Formula  Space group  Case  Method  M<sub>tot</sub> per cell [μB]  Maximum spin magnetic moment on a single atom [μB]
Cs<sub>4</sub>AuBr<sub>3</sub>  Cmmm, orthorhombic  Te substitutional on Br (Te<sub>Br</sub>) (site 1 of 2), substituted fraction x = 1/12  mBEEF  1.002  0.448